Computed values

According to rev-vdW-DF2 with HSE06 band edges, Ir on Si's site in zinc-blende GeSi [F-43m] (with the pure elements as reservoirs) (remark: not checked against measurements) has a defect formation energy with EF halfway between the VBM and CBM of 1.25 eV and a stable charge state q at midgap EF of 0.00 e. At the rev-vdW-DF2 with HSE06 band edges level, C on Ga's site in wurtzite GaN [P63mc] (with the pure elements as reservoirs) (remark: not checked against measurements) shows a defect formation energy with EF halfway between the VBM and CBM of 3.81 eV and a stable charge state q at midgap EF of 1 e. According to hybrid DFT (HSE06), As on Ga's site in GaAl7N8 [Cm] (an ordered alloy, with the pure elements as reservoirs) (remark: not checked against measurements) has a defect formation energy with EF halfway between the VBM and CBM of 3.45 eV, a stable charge state q at midgap EF of 2 e, an E_form at the VBM (q = +2) of -1.78 eV, an E_form at the VBM (q = 0) of 4.71 eV and an E_form at the VBM (q = -2) of 13.77 eV. At the rev-vdW-DF2 with HSE06 band edges level, interstitial O in 3R-MoS2 [R3m] (with the pure elements as reservoirs) (remark: a lower state may be missing; not checked against measurements) shows a defect formation energy with EF halfway between the VBM and CBM of -0.22 eV and a stable charge state q at midgap EF of 0.00 e.